Computed values

| Compound | Space group | System | Method | Remark | Result |
|---|---|---|---|---|---|
| rhombohedral Cd3Se2Te3Zn2 | R3m, rhombohedral | -1.5% biaxial strain in the (0001) plane | hybrid DFT (HSE06) | - | lowest optical-branch frequency at the BZ center (negative for an imaginary mode) 24.77 cm^-1 |
| hexagonal FrS2Sc | P6_3/mmc, hexagonal | - | DFT (r2SCAN) | without LO-TO splitting | top zone-centre optical mode 356 cm^-1 |